At the r2SCAN level, Zn2Y4S (space group C2/m, monoclinic) shows a mean Bader basin volume (Y) of 20.2 Å³, a mean Bader basin volume (Zn) of 32.7 Å³ and a mean Bader basin volume (S) of 26.9 Å³.

At the r2SCAN level, Ir3La8 (space group R-3, rhombohedral) shows an absorption of a small sphere in water (400 to 700 nm) of 19 μm²/μm³ and an absorption of a small sphere in water (700 to 1350 nm) of 5.6 μm²/μm³.

According to r2SCAN+rVV10, Fr2SiTe3 (space group C2/m, monoclinic) has a field gradient Vzz (Si) of -2.63 ×10²¹ V/m² and a field gradient's asymmetry (Si) of 0.78.

According to r2SCAN, RbC2O2 (space group C2/m) has a field gradient Vzz (O) of -12.9 ×10²¹ V/m², a field gradient's asymmetry (O) of 0.55, a quadrupole coupling size (O) of 7.97 MHz and a highest NQR line (O) of 2.27 MHz.